Calculated properties

Compound & Space group & Case & Theory & Remark & Result & experimental value \\
\hline
tetragonal CsLaTi$_{2}$O$_{6}$ & P4/mmm, no. 123 & - & DFT-PBE & doubtful & hole conductivity effective mass (directional harmonic mean) 1.685 m0 & - \\
trigonal Se & - & -2.25% [11$\bar{2}$0] uniaxial strain & r²SCAN+rVV10 & doubtful: it relaxed to a cell whose proportions differ from the given one's by over 8% & calculated band gap 1.0 eV & unstrained Se (P3121): band gap = 1.8 eV (0 K) \\